Task: estimate the r2SCAN-D4/SMD//B3LYP-D4 result for the aqueous cleavage of the Si-N bond of SiF3-NHSi(OH)3 (a cluster model of silicon nitride) by acid hydrolysis with H3O⁺ (3 further explicit waters, etchant at 1 mol/L, associative path) (remark: this method missed its lab check; ωB97M-V's Si-N barriers are far below those from measured etch rates).
Answer: effective activation Gibbs energy at 25 °C (maximum rise above the lowest preceding minimum, reactants included) 49.9 kJ/mol and base-10 logarithm of the per-bond Eyring rate in s⁻¹ at 25 °C and an etchant concentration of 1 mol L⁻¹ 4.0

Q: What does harmonic transition-state theory on optB88-vdW//rev-vdW-DF2 give for SiH$_{3}$Cl* → SiH$_{2}$Cl* + H* on Ru/Si-terminated CsCl-type RuSi(110) with 7.2 Cl/nm² preadsorbed (A = 0.97 nm²) (remark: the same calculation in rev-vdW-DF2 missed its lab check on clean surfaces' barriers; the layer rearranges into a higher form than its reference, and a lower one may exist; the surface itself rearranges)?
A: The log₁₀ of the forward rate constant k$_{f}$ (s⁻¹) at 200 °C is 10.5, the log₁₀ of the forward rate constant k$_{f}$ (s⁻¹) at 300 °C is 11.0 and the log₁₀ of the forward rate constant k$_{f}$ (s⁻¹) at 400 °C is 11.3.

Task: estimate the rev-vdW-DF2 result for the surface reaction CoH(PF$_{3}$)$_{4}$(ads) → Co(PF$_{3}$)$_{4}$(ads) + H(ads) on Co/Si-terminated CoSi(100) initially covered with PF$_{3}$ at 2.6 per nm² (A = 1.56 nm²).
Answer: Co-H separation at the saddle point for the dissociating bond 2.88 Å, modulus of the imaginary harmonic frequency of the transition structure on a rigid slab 278 1/cm, q$_{ads}$(TS), net Bader charge -0.68 e and ZPE correction to the forward barrier -0.09 eV

Q: What does HSE06 give for Ti on Mg's site next to a vacancy of Mg in MgO in Fm-3m (charge -1, spin 1/2, about Cs symmetry, nucleus: O with 1 Ti at 2.00 Å and 4 Mg at 2.00 to 2.11 Å, 2.0 Å from the atom with the most spin)?
A: The smallest-magnitude principal value of the ¹⁷O hyperfine tensor is 5.39 MHz, the ¹⁷O principal hyperfine coupling constant (middle by magnitude) is -5.53 MHz, the principal component of A(¹⁷O) with the largest absolute value is 6.71 MHz and the core-polarization contribution to the ¹⁷O isotropic hyperfine coupling constant is 1.23 MHz.

Q: What does r2SCAN+rVV10 give for the etch step NF3(g) → 2 F (each on 1 Hf) + NF (on 1 O), with the surface's Hf-O parted (NF3 breaking its N-F bond) on bare amorphous HfO2 (1.19 nm² cell) (remark: one patch of a glass that a learned potential made)?
A: The q$_{TS}$(O) of the reacting atom (Bader) is -1.29 e, the q$_{TS}$(Hf) of the reacting atom (Bader) is 2.69 e, the q$_{TS}$(N) of the reacting atom (Bader) is 0.89 e and the q$_{TS}$(F) of the reacting atom (Bader) is -0.47 e.

Task: estimate the PBE0-D3(BJ)/SMD//B3LYP-D4 result for Ge–Si bond cleavage in GeH$_{2}$(SiH$_{3}$)-SiH$_{3}$ (a cluster model of SiGe) by HF in aqueous solution (1 M etchant, +2 explicit H2O, direct reaction, no adduct formed) (remark: this method missed its lab check; ωB97M-V's barriers for Ge and SiGe are far above those from measured etch rates).
Answer: effective activation Gibbs energy at 25 °C (maximum rise above the lowest preceding minimum, reactants included) 187.4 kJ/mol and base-10 logarithm of the per-bond Eyring rate in s⁻¹ at 25 °C and an etchant concentration of 1 mol L⁻¹ -20.0

Task: estimate the HSE06 result for a defect pair of a beryllium vacancy defect and boron substituting for beryllium in alpha-BeO (minimum-energy configuration at every charge state) (remark: not checked against measurements).
Answer: relaxation volume in charge state -1 with the Fermi level at the valence band maximum 1.0 Å^3, relaxation volume in charge state -1 with the Fermi level at the conduction band minimum -7.1 Å^3, linear strain dependence of the formation energy under in-plane biaxial tension on (001), defect charge -1, Fermi level pinned at the valence band edge -74 meV/%, lowest slope of formation energy vs. tensile strain among defect orientations, uniaxial stress along [100], charge -1, Fermi level at the valence band maximum -30 meV/% and formation energy change per unit tensile strain under [100] uniaxial stress, highest value over orientations, q = -1, E$_{F}$ at the valence band maximum -27 meV/%

Task: estimate the RPBE//rev-vdW-DF2 result for CH$_{3}$CH(CH$_{3}$)OH* → CH$_{3}$CH(CH$_{2}$)OH* + H* on Ru(0001) at a MeCp precoverage of 1.9 nm⁻² (A = 1.59 nm²) (remark: the reactant is unbound in this method, so this means little).
Answer: activation barrier relative to the adsorbed reactant 1.19 eV